Within DFT-PBE, In3Al2GaAs3Sb3 in Cm is found to have an electronic DOS in a window of about ±0.4 eV centered on the Fermi energy of 0.098 states/eV per atom. the Sr2GaTaO6 (100) surface in I4/m (8.3 Å film) was studied in DFT-PBEsol, where its calculated minimum direct band gap equals 3.071 eV.